Calculated properties

compound & system & functional & remark & result \\
\hline
oxygen vacancy near the a-ZrO$_{2}$/a-Al$_{2}$O$_{3}$ interface & z = 0.3 Å into a-Al$_{2}$O$_{3}$ (z = 0 at interface 2), bonding neighbors: 1 Al, 2 Zr, E$_{F}$ = 0 at the a-ZrO$_{2}$ VBM, O$_{2}$ molecules as chemical potential reference & HISS & one site in one model; not checked against measurements & E$_{f}$ (q = +1) 2.51 eV; E$_{f}$ (q = 0) 6.55 eV \\
amorphous gallium zinc oxide (Ga:Zn = 1:1 in atomic ratio) with interstitial chlorine & at a site where it rests at charge -1 as a chloride ion, with Cl bonded to Zn at 2.34 Å, Ga at 2.58 Å, Zn at 2.79 Å, Fermi level at the conduction band minimum, against ½Cl2 & HSE06 & a learned potential made the glass; not checked against measurements; one site in one model & E$_{f}$ (q = -1) -1.05 eV \\
atomic O adsorbed on Rh(111) precovered with 7.6 O per nm² & 1.57 nm² cell & r2SCAN+rVV10//rev-vdW-DF2 & the same calculation in rev-vdW-DF2 missed its lab check on clean surfaces; the search may have missed a lower arrangement of the layer; the slab's lower magnetic state isn't used & E$_{f}$ (vs. H$_{2}$O(g), H$_{2}$(g)) 0.99 eV \\
RuO(tmm) adsorbed on Ru(0001) & tmm: trimethylenemethane & r2SCAN+rVV10//rev-vdW-DF2 & the same calculation in rev-vdW-DF2 missed its lab check & formation energy referenced to solid Ru and gas-phase CH$_{4}$, H$_{2}$O and H$_{2}$ 3.45 eV \\
(CH3)3CNH adsorbed on Al-terminated Al3Ta(110) & - & optB88-vdW//rev-vdW-DF2 & the same calculation in rev-vdW-DF2 missed its lab check & E$_{form}$ (ref. CH$_{4}$(g), NH$_{3}$(g), H$_{2}$(g)) 1.15 eV \\
interstitial H at the interfaces of SiO$_{2}$ with both polar surfaces of 4H-SiC & 1.0 Å into the 4H-SiC from interface 1, the Si face, (0001), of 4H-SiC against SiO2, bonded to 1 C + 1 Si at charge +1, bonded to 3 Si at charge -1, Fermi level at the VBM of 4H-SiC, against H2 molecules & r²SCAN & one site in one model; not checked against measurements & E$_{f}$ (q = +1) 0.73 eV; E$_{f}$ (q = 0) 2.77 eV \\
CH$_{3}$CH(CH$_{3}$)C(CH$_{3}$)CH$_{3}$(ads) on RuAl(100) with Al termination & - & optB88-vdW//rev-vdW-DF2 & the same calculation in rev-vdW-DF2 missed its lab check & E$_{f}$ (vs. CH$_{4}$(g), H$_{2}$(g)) 3.07 eV \\
SiH$_{2}$ adsorbed on the Si-terminated TiSi(210) surface (b < c < a) & - & r2SCAN+rVV10//rev-vdW-DF2 & the same calculation in rev-vdW-DF2 missed its lab check & E$_{f}$ (vs. SiH$_{4}$(g), H$_{2}$(g)) -0.62 eV \\
CCHCHCC adsorbed on Al/Co-terminated CoAl(110) & - & r2SCAN+rVV10//rev-vdW-DF2 & the same calculation in rev-vdW-DF2 missed its lab check; the slab's lower magnetic state isn't used & E$_{f}$ (vs. CH$_{4}$(g), H$_{2}$(g)) 6.41 eV \\
F on O's site in amorphous InGaZnO4 of low density (5.24 g/cm³) & at an O site originally bonded to Ga at 1.86 Å, Ga at 1.90 Å, Zn at 2.03 Å, Zn at 2.27 Å, Fermi level at the conduction band minimum, against ½F2 and ½O2 & r²SCAN & a learned potential made the glass; not checked against measurements; one site in one model; the ion has left its site, so it's more like an interstitial near a neutral vacancy & E$_{f}$ (q = -1) 0.66 eV \\
N_O defect in a-In-Ga-O (In/Ga = 1/5) & O site, pre-defect bonds to Ga of 1.84/1.84/1.92 Å, E$_{F}$ = E$_{C}$, vs. ½N$_{2}$ and ½O$_{2}$ & DD-PBE0 & a learned potential made the glass; not checked against measurements, and a related check on crystals missed; one site in one model & E$_{f}$ (q = -1) 2.62 eV \\
near-interface O vacancy in Al$_{2}$O$_{3}$/GaN(0001) & interface 2 between GaN (N face, (000$\bar{1}$)) and amorphous Al$_{2}$O$_{3}$, 1.7 Å into the Al$_{2}$O$_{3}$, 3 Al nearest neighbours, E$_{F}$ at VBM (GaN), with respect to O$_{2}$ molecules & r²SCAN & one site in one model; not checked against measurements & E$_{f}$ (q = +1) 4.99 eV \\
OC(O)C(O)O on Cu(111) & - & r2SCAN+rVV10//rev-vdW-DF2 & the same calculation in rev-vdW-DF2 missed its lab check & E$_{form}$ (ref. H$_{2}$O(g), CH$_{4}$(g), H$_{2}$(g)) 4.64 eV \\
SiCl on Ir(111) & - & r2SCAN+rVV10//rev-vdW-DF2 & the same calculation in rev-vdW-DF2 missed its lab check & E$_{form}$ (ref. SiH$_{4}$(g), HCl(g), H$_{2}$(g)) -3.35 eV \\
doubly H-occupied O vacancy in amorphous indium zinc oxide (In/Zn = 2/1) & averaged over sites, E$_{F}$ = CBM, ½O$_{2}$ and ½H$_{2}$ references & HSE06 & a learned potential made the glass; not checked against measurements & E$_{f}$ (q = +2) 1.30 eV; E$_{f}$ (q = 0) 3.38 eV \\
chlorine incorporated in place of oxygen in an amorphous oxide of In, Ga and Zn in the atomic ratio 1:4:1 & O site, pre-defect bonds to Ga of 1.83/1.92/2.15 Å, E$_{F}$ = E$_{C}$, vs. ½Cl$_{2}$ and ½O$_{2}$ & HSE06 (relaxed in HSE06) & a learned potential made the glass; not checked against measurements; one site in one model & E$_{f}$ (q = +1) 2.32 eV \\
self-trapped holes (a peroxide at charge +2) in amorphous In-Ga-Zn oxide (In:Ga:Zn = 2:1:2) & on atoms within a few Å of an O site at the top of the valence band, originally bonded to Ga at 1.90 Å, Zn at 1.94 Å, Zn at 2.04 Å, In at 2.11 Å, Fermi level at the conduction band minimum, against the perfect film & HISS & a learned potential made the glass; not checked against measurements, and a related check on crystals missed; a single hole may be bound too weakly; one site in one model; includes a lasting rearrangement of the glass & E$_{f}$ (q = +1) 2.60 eV \\
SiHCl adsorbate on Si-terminated RhSi(011) with the MnP structure (lattice axes b < a < c) & - & rev-vdW-DF2 & this method missed its lab check & E$_{form}$ (ref. SiH$_{4}$(g), HCl(g), H$_{2}$(g)) -1.95 eV \\
SiHSiH adsorbed on Mo(321) & - & RPBE//rev-vdW-DF2 & the same calculation in rev-vdW-DF2 missed its lab check & E$_{f}$ (vs. SiH$_{4}$(g), H$_{2}$(g)) -2.82 eV \\
oxygen vacancy near the a-Al$_{2}$O$_{3}$/a-InGaZnO$_{4}$ interface & site with 1 Al, 1 Ga and 1 Zn neighbors in amorphous InGaZnO$_{4}$, 0.2 Å away from interface 1, electron chemical potential at the a-InGaZnO$_{4}$ VBM, with respect to O$_{2}$ molecules & HSE06 & one site in one model; a lower structure may be missing; not checked against measurements & E$_{f}$ (q = +2) -1.84 eV \\
F on O's site in amorphous In-Zn oxide (In:Zn = 1:2) & at an O site originally bonded to Zn at 1.96 Å, Zn at 2.03 Å, In at 2.06 Å, In at 2.46 Å, Fermi level at the conduction band minimum, against ½F2 and ½O2 & HSE06 & a learned potential made the glass; not checked against measurements; one site in one model & E$_{f}$ (q = +1) -1.53 eV; E$_{f}$ (q = -1) -0.03 eV \\
AlH2Cp adsorbed on Al-terminated Al3Ti(110) & - & optB88-vdW//rev-vdW-DF2 & the same calculation in rev-vdW-DF2 missed its lab check & formation energy (against AlH2Cp(g)) -2.19 eV; energy of formation from Al(s), CH$_{4}$(g) and H$_{2}$(g) 4.22 eV \\
N on O's site in amorphous In-Ga-Zn oxide (In:Ga:Zn = 10:1:1) & at an O site originally bonded to In at 2.15 Å, In at 2.15 Å, In at 2.21 Å, In at 2.21 Å, Fermi level at the conduction band minimum, against ½N2 and ½O2 & HISS & a learned potential made the glass; not checked against measurements, and a related check on crystals missed; a single hole may be bound too weakly; one site in one model & E$_{f}$ (q = 0) 5.14 eV \\
atomic H adsorbed on Si-terminated C54-TiSi2(111) & - & rev-vdW-DF2 & this method missed its lab check & E$_{f}$ [reference species: H$_{2}$(g)] -0.26 eV \\